Computed values

orthorhombic Zr₂TiGaC (Cmcm)
functional: hybrid DFT (HSE06)
DOS near EF (about ±0.4 eV): 0.541 states/eV per atom
mixing enthalpy with respect to Cmcm Ti₃GaC and Cmcm Zr₃GaC: 55.20 meV per atom

triclinic CsLi₂YBr₆ (P1), cadmium incorporated on the lithium sublattice (CdLi) (site 2 of 2), 1 in every 6 substituted
functional: DFT-LDA
total magnetic moment per cell: 1 μB
largest local spin magnetic moment μ_spin: 0.519 μB